According to LDA, the (010) surface of ZrCoSi in Pnma (7.6 Å film) has a D(E) averaged from about 0.2 eV below to about 0.2 eV above EF of 0.897 states/eV per atom.